trigonal Li2TiN2(11-20) surface (P-3m1), slab thickness = 7.6 Å | LDA | electron affinity (EA): 3.16 eV
C (Fd-3m), (111) surface, 6.2 Å film, hydrogen-capped | HSE06 | electron affinity (EA): 0.66 eV
orthorhombic MgLaNO(100) surface (Pca21), slab thickness = 14.2 Å | r2SCAN | electron affinity (EA): 1.63 eV
TiSnS3Se, neutral missing sulfur atom (VS) (site 4 of 6) in a sheet, supercell size: 36 atoms | HSE06 (remark: doubtful) | electron affinity (EA): 5.09 eV
orthorhombic Al3PAs2(010) surface (Imm2), slab thickness = 6.0 Å | WC | electron affinity (EA): 5.01 eV
RaSrCdSb2 (Cmc21), (110) surface, 9.4 Å film | r2SCAN | electron affinity (EA): 1.97 eV
orthorhombic MgH2OCl2(100) surface (Pnma), slab thickness = 8.8 Å | BLYP | electron affinity (EA): 1.80 eV
RbKAg2Te2 (P-3m1), (11-20) surface, 7.1 Å film | r2SCAN | electron affinity (EA): 2.73 eV
WMoS3Se, neutral missing sulfur atom (VS) (site 3 of 3) in a sheet, supercell size: 36 atoms | HSE06 (remark: doubtful) | electron affinity (EA): 4.52 eV
monoclinic MoReS4 (Cm), two-dimensional crystal, 2-layer-thick film | HSE06+D3(BJ) (remark: doubtful) | electron affinity (EA): 4.30 eV
rhombohedral SrSnO3(11-20) surface (R-3c), slab thickness = 11.5 Å | r2SCAN | electron affinity (EA): 4.53 eV
MgCd3HgTe5 (Cm), (010) surface, 4.6 Å film | WC | electron affinity (EA): 3.29 eV
rhombohedral MgHg3S3Se(11-20) surface (R3m), slab thickness = 4.2 Å | PBEsol | electron affinity (EA): 4.08 eV
monoclinic ordered W0.4Mo0.6Se2 (Cm), two-dimensional crystal, 1 monolayer | HSE06+D3(BJ) | electron affinity (EA): 3.70 eV
monoclinic Ba4SbBr5(110) surface (C2/m), slab thickness = 9.5 Å | HSE06 | electron affinity (EA): 2.05 eV
hexagonal RbCaCO3F(11-20) surface (P-6m2), slab thickness = 7.7 Å | HSE12 | electron affinity (EA): 1.29 eV
rhombohedral Pb2Cd2SnSe5(11-20) surface (R-3m), slab thickness = 8.4 Å | TASK | electron affinity (EA): 2.99 eV
trigonal Zn3S2Se(10-10) surface (P31m), slab thickness = 17.3 Å | HSE06 | electron affinity (EA): 3.39 eV
orthorhombic Cd2HgS2Se(100) surface (Cmc21), slab thickness = 18.9 Å | r2SCAN | electron affinity (EA): 4.69 eV
CuAlSeTe (Cc), (010) surface, 4.1 Å film | WC | electron affinity (EA): 3.14 eV
Li3BrI2 (Imm2), (100) surface, 10.9 Å film | HSE06 | electron affinity (EA): 1.79 eV
monoclinic BaAgI3(001) surface (C2/m), slab thickness = 5.1 Å | optB88-vdW | electron affinity (EA): 3.06 eV
In4GaAsSb4 (I-4m2), (100) surface, 6.7 Å film | HSE06 | electron affinity (EA): 4.27 eV
tetragonal ordered Cd0.5Zn0.5S(110) surface (I-42d), slab thickness = 4.0 Å | r2SCAN | electron affinity (EA): 3.50 eV
hexagonal BaCdOS(11-20) surface (P63mc), slab thickness = 4.2 Å | PBEsol | electron affinity (EA): 2.17 eV
trigonal MgAgCl3(10-10) surface (P-31m), slab thickness = 17.0 Å | HSE06 | electron affinity (EA): 3.70 eV
tetragonal Cd3Zn2SeTe4(100) surface (I-4m2), slab thickness = 6.6 Å | HSE06 | electron affinity (EA): 3.69 eV
MgCd2STe2 (Cm), (010) surface, 6.6 Å film | PBEsol+D3(BJ) | electron affinity (EA): 3.44 eV
orthorhombic ordered Sc0.75In0.25N(010) surface (Pmmn), slab thickness = 11.3 Å | LDA | electron affinity (EA): 3.36 eV
hexagonal KZnP(11-20) surface (P-6m2), slab thickness = 10.1 Å | LDA | electron affinity (EA): 2.60 eV
Ga5P4Sb (Cm), (010) surface, 3.9 Å film | HSE12 | electron affinity (EA): 3.31 eV
monoclinic Y2Cu2O5(010) surface (C2/m), slab thickness = 3.9 Å | r²SCAN+rVV10+SOC | electron affinity (EA): 4.51 eV